Compound; Case; Functional; Remark; Result
amorphous multicomponent oxide with In, Ga and Zn cations in a mole ratio of 1:3:2; Ga atom (bonded to 4 O at 1.83 to 1.84 Å), no defects, quench #2; r2SCAN with semicore states; "such values missed their lab check; a learned potential made the glass"; quadrupole coupling C_Q of ⁷¹Ga 13.8 MHz
solution-phase reaction Si(CH3)3(OSi(OH)3) + CH3COOH = Si(CH3)3(OC(O)(CH3)) + Si(OH)4 (as written, in water); un-ionized molecules at 1 M in pure water, without explicit solvation; PBE0-D3(BJ)/SMD//B3LYP-D4; checked against only a few measurements; Gibbs energy of reaction at 25 °C 18.1 kJ/mol